DFT results

| Crystal | Symmetry | Functional | Result |
|---|---|---|---|
| Sr₂MgS₂I₂ | I4/mmm | HSE06 | elastic constant C44 11.41 GPa; Poisson's ratio (Hill average) 0.284; longitudinal speed of sound in a polycrystal 3.815 km/s; transverse speed of sound in a polycrystal 2.096 km/s; elastic Debye temperature 225.0 K |
| Hf₂TiS₃Se₃ | R3 | PET-OMat-S+D3(BJ) (machine-learned potential) | elastic constant C44 16.05 GPa; highest zone-centre vibration of the computed cell 322.0 cm⁻¹; Poisson's ratio (Hill average) 0.222 |
| Cu₁₁Al | P6̄2m | EAM (force field) | elastic constant C44 41.21 GPa; Poisson's ratio (Hill average) 0.352; longitudinal speed of sound in a polycrystal 4.807 km/s; transverse speed of sound in a polycrystal 2.297 km/s; elastic Debye temperature 338.3 K |
| Zr3CoAl3Sn2 | P-62m | MACE-MPA-0 (machine-learned potential) | elastic constant C44 80.34 GPa; Poisson's ratio (Hill average) 0.278; longitudinal speed of sound in a polycrystal 5.155 km/s; transverse speed of sound in a polycrystal 2.861 km/s; elastic Debye temperature 355.9 K |
| Cr12Ga2Sn | I4/m | MACE-MPA-0 (machine-learned potential) | elastic constant C44 102.7 GPa; highest zone-centre vibration of the computed cell 255.7 cm⁻¹; energy of mixing from Cr4Sn and Cr4Ga in the I4/m structure 6.593 meV/atom; Poisson's ratio (Hill average) 0.258; longitudinal speed of sound in a polycrystal 6.163 km/s; transverse speed of sound in a polycrystal 3.519 km/s |
| BaBePH | P3m1 | PET-MAD-S 1.6 (machine-learned potential) | elastic constant C44 51.11 GPa; Poisson's ratio (Hill average) 0.208; longitudinal speed of sound in a polycrystal 5.283 km/s; transverse speed of sound in a polycrystal 3.206 km/s; elastic Debye temperature 407.8 K |
| Ti₄TaAl₅ | P4/mmm | SevenNet-l3i5 (machine-learned potential) | elastic constant C44 52.86 GPa; Poisson's ratio (Hill average) 0.370; longitudinal speed of sound in a polycrystal 5.661 km/s; transverse speed of sound in a polycrystal 2.574 km/s; elastic Debye temperature 339.9 K |
| Ti₂NiSi₂ | P4/mbm | MACE-MPA-0 (machine-learned potential) | elastic constant C44 125.4 GPa; Poisson's ratio (Hill average) 0.276; longitudinal speed of sound in a polycrystal 7.494 km/s; transverse speed of sound in a polycrystal 4.169 km/s; elastic Debye temperature 575.5 K |